{"compound": "Zn₃CdSb₄P₄", "space_group": "#1", "method": "MACE-MPA-0 (machine-learned potential)", "shear modulus (Hill average) [GPa]": 15.35, "Young's modulus (Hill average) [GPa]": 39.65, "highest zone-centre vibration of the computed cell [cm⁻¹]": 329.7, "energy of mixing from CdSbP and ZnSbP in the C2 structure [meV/atom]": 4.706, "Poisson's ratio (Hill average)": 0.292, "longitudinal speed of sound in a polycrystal [km/s]": 3.190}
{"compound": "Y₃Co₂Zn", "space_group": "#123", "method": "MACE-MPA-0 (machine-learned potential)", "shear modulus (Hill average) [GPa]": 38.03, "Young's modulus (Hill average) [GPa]": 98.11, "elastic constant C11 [GPa]": 136.0, "elastic constant C12 [GPa]": 48.58, "elastic constant C13 [GPa]": 51.38, "elastic constant C33 [GPa]": 126.6}
{"compound": "AlZrTa", "space_group": "#67", "method": "PET-OMAD-S (machine-learned potential)", "shear modulus (Hill average) [GPa]": 29.63, "Young's modulus (Hill average) [GPa]": 81.55, "Poisson's ratio (Hill average)": 0.376, "longitudinal speed of sound in a polycrystal [km/s]": 4.089, "transverse speed of sound in a polycrystal [km/s]": 1.822, "elastic Debye temperature [K]": 231.2}
{"compound": "InSiS₃", "space_group": "#162", "method": "vdW-DF3-opt2", "shear modulus (Hill average) [GPa]": 20.03, "Young's modulus (Hill average) [GPa]": 50.79, "elastic constant C11 [GPa]": 118.2, "elastic constant C12 [GPa]": 36.84, "elastic constant C13 [GPa]": 10.32}